Computed values

Q: What does GGA-PBE give for the (11-20) surface of In2GaAs2Sb (space group P3m1) (6.5 Å film)?
A: The ionization energy is 4.80 eV.

Q: What does GGA-PBEsol give for FeHfSe(110) surface (space group No. 216) (film 4.1 angstroms in thickness) (remark: doubtful)?
A: The ionization energy is 3.69 eV.

Task: estimate the r²SCAN+D3(BJ) result for B1 ClRb(001) surface (film 16.3 angstroms in thickness).
Answer: ionization energy 6.34 eV

Task: estimate the HSE06@PBE result for t-O2Zr(100) surface (film 5.4 angstroms in thickness).
Answer: ionization energy 6.12 eV